| formula | space group | theory | permittivity at 633 nm (ε1) | permittivity at 633 nm (ε2) |
|---|---|---|---|---|
| Ga5HfPt | P4/mmm, tetragonal | r²SCAN | -5.1 | 25 |
| SrCu4BiP2 | P4/mmm | r²SCAN | 1.6 | 11 |
| Ba2Au3Zn6 | P-62m | r²SCAN | -13 | 18 |
| Ni4Cu9Al11 | Cmmm | r²SCAN | -5.9 | 35 |
| Ca2La3Pt2 | C2/m | r²SCAN | -7.8 | 13 |
| Cr4MoZr | F-43m, cubic | r²SCAN | 3.1 | 43 |
| CuOTi3 | Cmcm, orthorhombic | r²SCAN | -1.7 | 22 |
| SrCaBi | P4/nmm | r2SCAN+rVV10 | 10 | 6.7 |
| Ir5LaSi2 | Immm, orthorhombic | r²SCAN | -2.2 | 21 |
| Ca3Ni4Si2 | C2/m | r²SCAN | -1.9 | 13 |
| AlV5W2 | I4/mmm, tetragonal | r²SCAN | -2.3 | 22 |
| HfNiIrZn | I-4m2 | r²SCAN | -1.9 | 21 |